Computed values

the (110) ZrSnO4 surface (P2/c) was studied in r2SCAN+rVV10, where its surface energy γ equals 1.63 J m⁻². Within r2SCAN, the (101) facet of indium sulfoiodide (InSI) (P21/c) is found to have a surface energy γ of 0.12 J m⁻². The (10-10) surface of BaAl(BO3)F2 (P-62c) was studied in r2SCAN, where its surface energy γ equals 0.86 J m⁻². the (100) Nd2Rh2Pd4B surface (P4/mmm) was studied in r2SCAN, where its surface energy γ equals 1.73 J m⁻². The (010) surface of HoPt4 (Cmmm) was studied in r2SCAN, where its surface energy γ equals 1.78 J m⁻². the (011) Ba3Ag3In surface (Cmcm) was studied in r2SCAN, where its surface energy γ equals 0.55 J m⁻². Within r2SCAN+U, the (100) NaTl2MoF6 surface (Fm-3m) is found to have a surface energy γ of 0.38 J m⁻². the (10-13) AlHf4N3 surface (P63/mmc) was studied in PBEsol, where its surface energy γ equals 2.28 J m⁻². The (01-12) surface of MgNi2Sn2 (P-3m1) (no spin) was studied in r2SCAN, where its surface energy γ equals 1.09 J m⁻². the (001) CaSn4Te5 surface (I4/mmm) was studied in r2SCAN+rVV10, where its surface energy γ equals 0.35 J m⁻². Within r2SCAN, the (100) CaFe2O4-type strontium yttrate surface is found to have a surface energy γ of 1.17 J m⁻². the (11-20) 2H-carborundum surface (P63mc) was studied in r2SCAN, where its surface energy γ equals 2.86 J m⁻². In the lab, SiC (hexagonal, P63mc) shows a mean surface energy of 3 J/m². the (-112) Sc2Zr5O13 surface (P1) was studied in r2SCAN, where its surface energy γ equals 1.08 J m⁻². the (122) Cd3MnTe4 surface (Pmm2) was studied in r2SCAN, where its surface energy γ equals 0.30 J m⁻². the (0001) Sc4Zn3Ga surface (R-3m) was studied in r2SCAN, where its surface energy γ equals 1.56 J m⁻². Within r2SCAN+rVV10, the (111) Cs2N2Cl surface (C2/m) is found to have a surface energy γ of 0.16 J m⁻². Within r2SCAN, the (103) surface of AgZnGaS3 (I-42d) is found to have a surface energy γ of 0.55 J m⁻². Within PBEsol, the (10-10) Li2BaPb3 surface (P6/mmm) is found to have a surface energy γ of 0.50 J m⁻². Within r2SCAN, the (021) facet of cadmium(II) sulfate (CdSO4) (Cmcm) is found to have a surface energy γ of 0.49 J m⁻². the (011) Tl2P2S6 surface (Immm) was studied in r2SCAN+rVV10, where its surface energy γ equals 0.23 J m⁻². Within r2SCAN, the (30-31) LaRh6Si4 surface (P-6m2) is found to have a surface energy γ of 2.00 J m⁻². The (0001) facet of caesium hexafluoroplatinate(IV) (Cs2PtF6) (P-3m1) was studied in r2SCAN+rVV10, where its surface energy γ equals 0.21 J m⁻². Within r2SCAN, the (10-12) Ti4AlC3 surface (P63/mmc) is found to have a surface energy γ of 2.35 J m⁻². The (001) surface of K2LiBO3 (C2) was studied in r2SCAN (remark: may be polar), where its surface energy γ equals 0.77 J m⁻². the (110) Zr5AlSn2 surface (I4/mcm) was studied in PBEsol, where its surface energy γ equals 1.66 J m⁻². The (031) surface of LiRhSnO4 (Imma) was studied in r2SCAN (remark: may be polar), where its surface energy γ equals 1.32 J m⁻². the (116) SrCdBi2 surface (I4/mmm) was studied in r2SCAN+rVV10, where its surface energy γ equals 0.67 J m⁻². Within r2SCAN, the (113) LaInO surface (P4/nmm) is found to have a surface energy γ of 0.64 J m⁻². Within r2SCAN, the (011) Dy3CuO surface (Cmcm) is found to have a surface energy γ of 1.28 J m⁻². the (001) FeAl3Si2 surface (I4cm) (without spin polarization) was studied in r2SCAN, where its surface energy γ equals 1.44 J m⁻². Within r2SCAN, the (01-12) surface of Ca2InTaO6 (R3) (remark: may be polar) is found to have a surface energy γ of 1.41 J m⁻². the (101) La5N4Cl surface (C2/m) was studied in r2SCAN+rVV10, where its surface energy γ equals 0.89 J m⁻².